First-principles data

When TiSSe [P-6m2] (P-6m2 order with 50% unlike pairs) is calculated with PBE+D3(BJ), the energy relative to the P-6m2 order with 0% unlike pairs is -7.835 meV/atom.
We ran PET-OMat-S (machine-learned potential) on ordered Ge0.5Si0.5C [No. 38] (remark: doubtful: it includes the strain energy of another functional's geometry) and found that its energy relative to the P-6m2 order with 0% unlike pairs is -18.75 meV/atom.